Calculated properties

crystal  theory  result
orthorhombic Sb2S3(100)/cubic RbAu(100)  r²SCAN+rVV10  work of separation 0.69 J/m²; shortest distance across the interface 2.75 angstrom
hexagonal Hf(0001)/antiperovskite Ti3AlN(111)  r²SCAN+rVV10  work of separation 4.09 J/m²; shortest distance across the interface 2.10 angstrom; contact potential difference (CPD) -0.41 eV